Cl_F in tetragonal strontium chromium fluoride SrCrF4 (I4/mcm, tetragonal) (1 in 16) was studied in PBEsol+DMFT, where its largest lasting moment of a d shell in the paramagnet equals 3.927 μB and its largest instantaneous moment of a d shell equals 3.960 μB.
Within HSE12s, cubic intermetallic MnRuCoSn (F-43m, cubic) is found to have a calculated band gap of 0.00 eV.
a (100)-oriented tetragonal intermetallic IrNi4 surface (I4/m, tetragonal) (8.4 Å film) was studied in PBEsol+DMFT, where its calculated band gap equals 0.00 eV.
Within N12, Zr4CuN2 (P21/m) is found to have a density of states within about 0.4 eV of the Fermi level of 0.529 states/eV per atom.
A neutral Cu vacancy (site 2 of 11) in Cu11Sb3 (Pm) (28-atom cell) was studied in LDA, where its density of states within about 0.4 eV of the Fermi level equals 0.270 states/eV per atom.
Within HSE06, neutral H_i in tetragonal thorium ruthenium silicide ThRuSi3 (I4mm, tetragonal) (25-atom cell, from the pure elements) (remark: doubtful: it includes the strain energy of another functional's geometry) is found to have a formation energy of 0.56 eV.
Within r2SCAN, a (001) slab of platinum nitride PtN2 (about 12 Å thick, with Sb for the outermost N) (remark: doubtful: so small a gap may close between the k-points) is found to have a calculated band gap of 0.03 eV.
Within MGGAC, tetragonal lutetium copper oxide LuCu2O4 (I41/a, tetragonal) is found to have a density of states within about 0.4 eV of the Fermi level of 0.227 states/eV per atom, a spin polarisation near the Fermi level of 98.69 % and a largest spin moment on one atom of 0.369 μB.
P substituting for Se (site 1 of 2) in Zn5SSe2Te2 (Cm) (1 in 6) was studied in r2SCAN, where its lattice constant a equals 13.58 Å, its lattice constant b equals 4.034 Å, its lattice constant c equals 10.04 Å, its mean distance from the doped site to its 4 nearest neighbours equals 2.308 Å and its change in volume per atom equals -1.080 %.
Within PBEsol, Co_Cu in tetragonal intermetallic HfTiAuCu (P4mm, tetragonal) (25% Co) is found to have a density of states within about 0.4 eV of the Fermi level of 0.707 states/eV per atom.
A 2D sheet of Nb3TeCl7 was studied in PBEsol (remark: doubtful), where its ionization potential equals 5.44 eV.
A 2D sheet of trigonal AlPSiS (P3m1, trigonal) (1 layer) was studied in rVV10 (remark: doubtful), where its electron affinity equals 4.32 eV.